Within vdW-DF, vanadium at a substitutional site in Rh (6.25% V-doped) is found to have a N(E) within ~0.4 eV of EF of 1.303 states/eV per atom. Within HSEsol, SrRuSi3(100) (I4mm) (film thickness 4.2 Å) is found to have a work function of 3.77 eV. CoPtSi (P4/nmm) was studied in HSE12, where its computed E_gap equals 0.00 eV. LuScTa2O8 (C2) was studied in DFT-r2SCAN, where its lattice constant a equals 6.848 Å, its unit-cell parameter b equals 10.72 Å, its c equals 4.992 Å, its ρ_calc equals 8.547 g/cm3, its average nearest-neighbor distance equals 1.953 Å and its mean interatomic distance between lutetium and its 8 nearest neighbouring atoms equals 2.308 Å.